First-principles data

r2SCAN+rVV10 gives the tetragonal Ag2BaGeS4(110)/trigonal tellurium(10-10) interface a work of separation W_sep of 0.47 J m-2, a closest atomic contact across the interface of 2.72 Å and an interfacial dipole energy of 0.30 eV. r2SCAN+rVV10 gives Fd-3m HfMo2(110) on Pbca HfO2(010) (remark: this method failed a lab check: work of separation) a work of separation W_sep of 2.79 J m-2. r2SCAN+rVV10 gives the orthorhombic Ag3Sn(001)/tetragonal Zr5Te4(110) interface a work of separation W_sep of 1.07 J m-2, a closest atomic contact across the interface of 2.94 Å and a contact potential difference of 0.77 eV. r2SCAN+rVV10 gives the cubic zirconium nitride (100)/C15 LuIr2(100) interface a work of separation W_sep of 2.83 J m-2, a closest atomic contact across the interface of 2.06 Å and a contact potential difference of -2.76 eV. r2SCAN+rVV10 gives the tetragonal tellurium dioxide (101)/orthorhombic Cs2P3(001) interface a work of separation W_sep of 0.34 J m-2, a closest atomic contact across the interface of 2.92 Å and an interfacial dipole energy of 1.80 eV. r2SCAN+rVV10 predicts that the trigonal discandium carbide (01-11)/tetragonal Ti4O5(001) interface has a work of separation W_sep of 2.12 J m-2, a closest atomic contact across the interface of 2.07 Å and a contact potential difference of 1.02 eV. r2SCAN+rVV10 gives the titanium dioxide (101) [I4_1/amd]/orthorhombic potassium trisulfide (100) interface a work of separation W_sep of 0.62 J m-2, a closest atomic contact across the interface of 2.45 Å and an interfacial dipole energy of -0.12 eV. r2SCAN+rVV10 gives the L12 VRh3(110)/cubic cobalt monosilicide (110) interface a work of separation W_sep of 4.48 J m-2, a closest atomic contact across the interface of 2.24 Å and a contact potential difference of -0.90 eV.